At the DFT-r2SCAN level, Ta$_2$Ni$_3$(110) surface in P4/nmm, tetragonal (remark: on (110), C next to Ta, H to Ni and Ta) shows an activation barrier E$_a$ for CH$_4$(ads) dissociation calculated with the r2SCAN functional of 0.62 eV, a DFT-r2SCAN reaction barrier for CH$_4$ dissociation starting from the free molecule and clean surface of 0.396 eV and an E$_{TS}$ for CH$_4$ dissociation in r2SCAN of 0.40 eV.

According to DFT-r2SCAN, Li$_4$Mn$_3$Fe$_3$Nb$_2$O$_{16}$(120) surface in P1, triclinic (remark: on the MnFeO3 side of (120), C next to Fe, H to Fe and O) has an activation barrier E$_a$ for CH$_4$(ads) dissociation calculated with the r2SCAN functional of 0.91 eV, a DFT-r2SCAN reaction barrier for CH$_4$ dissociation starting from the free molecule and clean surface of 0.761 eV and an E$_{TS}$ for CH$_4$ dissociation in r2SCAN of 0.76 eV.

At the DFT-r2SCAN level, the (001) surface of ScNbGe in P4/nmm (remark: on (001), next to Sc) shows an activation barrier E$_a$ for CH$_4$(ads) dissociation calculated with the r2SCAN functional of 1.12 eV, a DFT-r2SCAN reaction barrier for CH$_4$ dissociation starting from the free molecule and clean surface of 0.935 eV, a r2SCAN energy of CH$_4$ fragments coadsorbed on neighboring sites of 0.07 eV and an E$_{TS}$ for CH$_4$ dissociation in r2SCAN of 0.94 eV.

At the DFT-r2SCAN level, the (230) surface of Hg4Te3Se in Pmn21 (remark: on (230), C next to Hg, H to Se) shows an activation barrier E$_a$ for CH$_4$(ads) dissociation calculated with the r2SCAN functional of 2.36 eV, a DFT-r2SCAN reaction barrier for CH$_4$ dissociation starting from the free molecule and clean surface of 2.276 eV, a r2SCAN energy of CH$_4$ fragments coadsorbed on neighboring sites of 1.44 eV and an E$_{TS}$ for CH$_4$ dissociation in r2SCAN of 2.28 eV.

At the DFT-r2SCAN level, MnCu$_5$(001) surface in C2/m, monoclinic (remark: on the MnCu2 side of (001), C next to Mn, H to Cu and Mn) shows an activation barrier E$_a$ for CH$_4$(ads) dissociation calculated with the r2SCAN functional of 1.17 eV, a DFT-r2SCAN reaction barrier for CH$_4$ dissociation starting from the free molecule and clean surface of 1.103 eV, a r2SCAN energy of CH$_4$ fragments coadsorbed on neighboring sites of 0.53 eV and an E$_{TS}$ for CH$_4$ dissociation in r2SCAN of 1.10 eV.

According to DFT-r2SCAN, CaPd$_2$Cu$_3$(11-21) surface in P6/mmm, hexagonal (remark: on (11−21), C next to Pd, H to Cu and Pd) has an activation barrier E$_a$ for CH$_4$(ads) dissociation calculated with the r2SCAN functional of 1.17 eV, a DFT-r2SCAN reaction barrier for CH$_4$ dissociation starting from the free molecule and clean surface of 0.959 eV, a r2SCAN energy of CH$_4$ fragments coadsorbed on neighboring sites of 0.56 eV and an E$_{TS}$ for CH$_4$ dissociation in r2SCAN of 0.96 eV.

At the DFT-r2SCAN level, the (100) surface of Sc12Ni5Al in Immm (remark: on (100), next to Sc) shows an activation barrier E$_a$ for CH$_4$(ads) dissociation calculated with the r2SCAN functional of 0.37 eV, a DFT-r2SCAN reaction barrier for CH$_4$ dissociation starting from the free molecule and clean surface of 0.244 eV and an E$_{TS}$ for CH$_4$ dissociation in r2SCAN of 0.24 eV.

According to DFT-r2SCAN, Zr$_2$Zn$_3$Ga(111) surface in Fmmm, orthorhombic (remark: on (111), C next to Zr, H to Zn and Zr) has an activation barrier E$_a$ for CH$_4$(ads) dissociation calculated with the r2SCAN functional of 0.83 eV, a DFT-r2SCAN reaction barrier for CH$_4$ dissociation starting from the free molecule and clean surface of 0.602 eV and an E$_{TS}$ for CH$_4$ dissociation in r2SCAN of 0.60 eV.

At the DFT-r2SCAN level, the (10-12) surface of Mg9Sn5 in P63/m (remark: on (10−12), C next to Mg, H to Mg and Sn) shows an activation barrier E$_a$ for CH$_4$(ads) dissociation calculated with the r2SCAN functional of 1.70 eV, a DFT-r2SCAN reaction barrier for CH$_4$ dissociation starting from the free molecule and clean surface of 1.61 eV, a r2SCAN energy of CH$_4$ fragments coadsorbed on neighboring sites of 0.84 eV and an E$_{TS}$ for CH$_4$ dissociation in r2SCAN of 1.61 eV.

At the DFT-r2SCAN level, Mn$_2$AlSi(112) surface in I4/mmm, tetragonal (remark: on (112), next to Mn) shows an activation barrier E$_a$ for CH$_4$(ads) dissociation calculated with the r2SCAN functional of 1.16 eV, a DFT-r2SCAN reaction barrier for CH$_4$ dissociation starting from the free molecule and clean surface of 1.106 eV and an E$_{TS}$ for CH$_4$ dissociation in r2SCAN of 1.11 eV.

According to DFT-r2SCAN, the (001) surface of La4Ga3Ge in Pmm2 (remark: on the first side of (001), C next to La, H to Ga and La) has an activation barrier E$_a$ for CH$_4$(ads) dissociation calculated with the r2SCAN functional of 0.91 eV, a DFT-r2SCAN reaction barrier for CH$_4$ dissociation starting from the free molecule and clean surface of 0.766 eV, a r2SCAN energy of CH$_4$ fragments coadsorbed on neighboring sites of 0.27 eV and an E$_{TS}$ for CH$_4$ dissociation in r2SCAN of 0.77 eV.

At the DFT-r2SCAN level, the (100) surface of In3GaP4 in P-43m (remark: on (100), C next to In, H to P) shows an activation barrier E$_a$ for CH$_4$(ads) dissociation calculated with the r2SCAN functional of 1.71 eV, a DFT-r2SCAN reaction barrier for CH$_4$ dissociation starting from the free molecule and clean surface of 1.623 eV, a r2SCAN energy of CH$_4$ fragments coadsorbed on neighboring sites of -0.01 eV and an E$_{TS}$ for CH$_4$ dissociation in r2SCAN of 1.62 eV.

At the DFT-r2SCAN level, Cs$_5$AuBi$_2$(0001) surface in R-3m, rhombohedral (remark: on (0001), C next to Cs, H to Bi and Cs) shows an activation barrier E$_a$ for CH$_4$(ads) dissociation calculated with the r2SCAN functional of 1.77 eV, a DFT-r2SCAN reaction barrier for CH$_4$ dissociation starting from the free molecule and clean surface of 1.675 eV, a r2SCAN energy of CH$_4$ fragments coadsorbed on neighboring sites of 1.54 eV and an E$_{TS}$ for CH$_4$ dissociation in r2SCAN of 1.68 eV.

According to DFT-r2SCAN, the (102) surface of LaSnO in P4/nmm (remark: on (102), C next to La, H to O) has an activation barrier E$_a$ for CH$_4$(ads) dissociation calculated with the r2SCAN functional of 1.35 eV, a DFT-r2SCAN reaction barrier for CH$_4$ dissociation starting from the free molecule and clean surface of 1.181 eV, a r2SCAN energy of CH$_4$ fragments coadsorbed on neighboring sites of 0.81 eV and an E$_{TS}$ for CH$_4$ dissociation in r2SCAN of 1.18 eV.

According to DFT-r2SCAN, La$_3$CuGe$_3$(001) surface in Imm2, orthorhombic (remark: on the first side of (001), C next to La, H to Ge and La) has an activation barrier E$_a$ for CH$_4$(ads) dissociation calculated with the r2SCAN functional of 1.09 eV, a DFT-r2SCAN reaction barrier for CH$_4$ dissociation starting from the free molecule and clean surface of 0.993 eV, a r2SCAN energy of CH$_4$ fragments coadsorbed on neighboring sites of 0.36 eV and an E$_{TS}$ for CH$_4$ dissociation in r2SCAN of 0.99 eV.

According to DFT-r2SCAN, ZrAl$_8$C$_7$(0001) surface in R-3m, rhombohedral (remark: on the second side of (0001), C next to Al, H to Al and C) has an activation barrier E$_a$ for CH$_4$(ads) dissociation calculated with the r2SCAN functional of 1.35 eV, a DFT-r2SCAN reaction barrier for CH$_4$ dissociation starting from the free molecule and clean surface of 1.288 eV and an E$_{TS}$ for CH$_4$ dissociation in r2SCAN of 1.29 eV.